Calculated properties

epitaxial Al$_{0.25}$Ga$_{0.75}$N on GaN(0001) with no misfit strain relaxation, N atom (bonded to 4 Ga at 1.92 to 1.97 Å; 3.2 Å from the defect's centre; 6.1 Å into the GaN from the interface at the N face (000-1) of GaN) at an N vacancy (charge -1; 6.2 Å into the GaN from the interface at the N face (000-1) of GaN) in a stack / HSE06 ΔSCF (remark: atoms' shifts narrowly missed their lab check; one small model of the interface; the alloy is an ordered stand-in) / core-level N 1s binding-energy shift (relative to the mean line inside the GaN without the defect): -0.62 eV
clean (0001)-oriented α-Al$_2$O$_3$ surface, N atom (in C6H18N3Zr; bonded to 2 C and Zr) of reacted ZrCp(NMe2)3 (split into C6H18N3Zr (on Al and O) and C5H5 (on Al)), adsorption density 0.73 nm⁻² / PBEsol ΔSCF on r²SCAN+rVV10 geometries (remark: not checked against measurements; other products may be lower) / core-level N 1s binding-energy shift (relative to N bonded to 2 C and Zr in gaseous ZrCp(NMe2)3, a mean over 3 such atoms): 0.16 eV
clean ($\bar{1}$11)-oriented monoclinic ZrO$_2$ surface, N atom (bonded to 2 C and Ti; one of 2 alike) of intact adsorbed Ti(NMe2)4, adsorption density 0.75 nm⁻² / PBEsol ΔSCF on r²SCAN+rVV10 geometries (remark: not checked against measurements) / core-level N 1s binding-energy shift (relative to N bonded to 2 C and Ti in gaseous Ti(NMe2)4): -0.33 eV
hydroxylated m-HfO$_2$($\bar{1}$11) with terminal and bridging OH coverages of 2.3 and 2.3 nm⁻², N atom (in C10H31N5Ta; bonded to 2 C and Ta; one of 4 alike) of reacted Ta(NMe2)5 (turned into C10H31N5Ta (with H from the slab, on Hf and O)), adsorption density 0.76 nm⁻² / r²SCAN ΔSCF on r²SCAN+rVV10 geometries (remark: not checked against measurements; other products may be lower) / core-level N 1s binding-energy shift (relative to N bonded to 2 C and Ta in gaseous Ta(NMe2)5, a mean over 5 such atoms): -0.58 eV / initial-state part of the N 1s shift (relative to N bonded to 2 C and Ta in gaseous Ta(NMe2)5, a mean over 5 such atoms): 0.40 eV / final-state (screening) part of the N 1s shift (relative to N bonded to 2 C and Ta in gaseous Ta(NMe2)5, a mean over 5 such atoms): -0.98 eV
Ru(0001), with a full layer of H in fcc hollows, N atom (in a molecule with no bond to the surface; bonded to 2 C and Si) of intact adsorbed trimethyl(pyrrolidino)silane, coverage 0.99 per nm² / r²SCAN ΔSCF on r²SCAN+rVV10 geometries (remark: not checked against measurements; the hole is probably overscreened in this small cell) / core-level N 1s binding-energy shift (relative to N bonded to 2 C and Si in gaseous SiMe3(NC4H8), after adding the adsorbate-free surface's work function): -0.81 eV / final-state (screening) part of the N 1s shift (relative to N bonded to 2 C and Si in gaseous SiMe3(NC4H8), after adding the adsorbate-free surface's work function): -1.75 eV
Si3N4 on the polar faces of GaN, N atom (bonded to 4 Si at 1.86 to 1.95 Å; 3.2 Å from the defect's centre; 3.8 Å into the amorphous Si3N4 from the interface at the Ga face (0001) of GaN) at an N vacancy (charge +1; 5.3 Å into the amorphous Si3N4 from the interface at the N face (000-1) of GaN) in a stack / r²SCAN ΔSCF on HSE06 geometries (remark: atoms' shifts narrowly missed their lab check; one small model of the interface; includes a wider rearrangement of the stack; atoms move off their sites; a bond of the stack has broken) / core-level N 1s binding-energy shift (relative to the same atom without the defect): 1.67 eV
(0001) face of beta-Si$_3$N$_4$ bearing 6.0 NH$_2$ and 6.0 NH species per square nanometre, N atom (in a molecule with no bond to the surface; bonded to 2 H and C; accepting an H bond from N, donating 2 H bonds to N) of intact adsorbed (3-aminopropyl)triethoxysilane, adsorption density 0.67 nm⁻² / HSE06 ΔSCF on r²SCAN+rVV10 geometries (remark: not checked against measurements) / core-level N 1s binding-energy shift (relative to N bonded to 2 H and C in gaseous APTES): -1.99 eV
H–Si(100)(2×1) with one Si–H bond per dimer atom, N atom (in C12H30HfN3; bonded to 2 C and Hf; one of 3 alike) of the adsorbed product of the step Si-H* + Hf(NEt2)4 → Si-Hf(NEt2)3* + HNEt2, adsorption density 0.85 nm⁻² / r²SCAN ΔSCF on r²SCAN+rVV10 geometries (remark: not checked against measurements; the product may have lower forms) / core-level N 1s binding-energy shift (relative to N bonded to 2 C and Hf in gaseous Hf(NEt2)4): 0.08 eV
wurtzite AlN [P63mc], Mg on Al's site next to Y on Al's site, charge -1, atom: N with 2 Al at 1.81 Å, 1 Mg at 2.03 Å and 1 Y at 2.12 Å, 2.0 Å from the defect / HSE06 ΔSCF on r²SCAN geometries (remark: such values missed their lab check) / core-level N 1s binding-energy shift (relative to the perfect crystal): -1.69 eV
bare GaN (10$\bar{1}$0) substrate, N atom (bonded to 2 H and N, and to Ga of the surface; donating an H bond to N; one of 2 alike) of intact adsorbed N2H4, adsorption density 1.01 nm⁻² / PBEsol ΔSCF on r²SCAN+rVV10 geometries (remark: not checked against measurements) / core-level N 1s binding-energy shift (relative to N bonded to 2 H and N in gaseous N2H4): 0.43 eV
InGaZnO$_4$ (amorphous, 6.9 surface OH per nm²), N atom (in C8H19N2Ta; bonded to 2 C and Ta) of the adsorbed product of the step O-H* + O-Ta(NtBu)(NEt2)2* → (O)2Ta(NtBu)(NEt2)* + HNEt2 (earlier: Ta(NtBu)(NEt2)3 binds at O-H and loses NEt2 as HNEt2), adsorption density 0.86 nm⁻² / PBEsol ΔSCF on r²SCAN+rVV10 geometries (remark: not checked against measurements; one small patch, and a learned potential made the glass; the surface is metastable, as it has a lower form; the product may have lower forms) / core-level N 1s binding-energy shift (relative to N bonded to 2 C and Ta in gaseous Ta(NtBu)(NEt2)3): -0.76 eV
bare Ge(100) in the p(2×2) buckled-dimer reconstruction, N atom (in C2H6N; bonded to 2 C, and to Ge of the surface) of the adsorbed product of the step Sn(NMe2)4 → Sn(NMe2)3* + NMe2*, adsorption density 0.78 nm⁻² / PBEsol ΔSCF on r²SCAN+rVV10 geometries (remark: not checked against measurements; the product may have lower forms) / core-level N 1s binding-energy shift (relative to N bonded to 2 C and Sn in gaseous Sn(NMe2)4): -0.79 eV
amorphous SiO2 with 4.1 OH per nm², N atom (in a molecule with no bond to the surface; bonded to 2 H and C; accepting an H bond from O, donating 2 H bonds to O) of intact adsorbed tBuNH2, coverage 0.69 per nm² / PBEsol ΔSCF on r²SCAN+rVV10 geometries (remark: not checked against measurements; one small patch, and a learned potential made the glass; the surface is metastable, as it has a lower form; at best metastable, as a reacted form is lower) / core-level N 1s binding-energy shift (relative to N bonded to 2 H and C in gaseous tBuNH2): 0.22 eV
bare Ta(110), N atom (in C4H12NSi; bonded to 2 C and Si, and to Ta of the surface) of reacted SiMe2(NMe2)2 (split into C4H12NSi (on Ta), C2H5N (on Ta) and H (on Ta)), coverage 0.81 per nm² / r²SCAN ΔSCF on r²SCAN+rVV10 geometries (remark: not checked against measurements; other products may be lower) / core-level N 1s binding-energy shift (relative to N bonded to 2 C and Si in gaseous SiMe2(NMe2)2, after adding the adsorbate-free surface's work function): 0.32 eV / initial-state part of the N 1s shift (relative to N bonded to 2 C and Si in gaseous SiMe2(NMe2)2, after adding the adsorbate-free surface's work function): 2.90 eV / final-state (screening) part of the N 1s shift (relative to N bonded to 2 C and Si in gaseous SiMe2(NMe2)2, after adding the adsorbate-free surface's work function): -2.58 eV
bare GaAs(110), N atom (in C2H6N; bonded to 2 C, and to Ga of the surface) of the adsorbed product of the step Ti(NMe2)4 → Ti(NMe2)3* + NMe2*, coverage 0.74 per nm² / r²SCAN ΔSCF on r²SCAN+rVV10 geometries (remark: not checked against measurements; the product may have lower forms) / core-level N 1s binding-energy shift (relative to N bonded to 2 C and Ti in gaseous Ti(NMe2)4): -0.59 eV / initial-state part of the N 1s shift (relative to N bonded to 2 C and Ti in gaseous Ti(NMe2)4): 0.84 eV / final-state (screening) part of the N 1s shift (relative to N bonded to 2 C and Ti in gaseous Ti(NMe2)4): -1.43 eV
Si3N4 on the polar faces of Al0.25Ga0.75N, N atom (bonded to 2 Si at 1.72 to 1.77 Å and 1 Ga at 1.96 Å; 0.0 Å from the defect's centre; 1.3 Å into the amorphous Si3N4 from the interface at the metal face (0001) of Al0.25Ga0.75N) at an N dangling bond (backed by two Si and one Ga) (charge -1; 1.3 Å into the amorphous Si3N4 from the interface at the metal face (0001) of Al0.25Ga0.75N) in a stack / HSE06 ΔSCF (remark: atoms' shifts narrowly missed their lab check; one small model of the interface) / core-level N 1s binding-energy shift (relative to the same atom without the defect): -2.12 eV